When the (100) surface of KNa2AsO4 (I-42m) (5.7 Å film) is calculated with PBEsol, the ionization energy is 5.87 eV.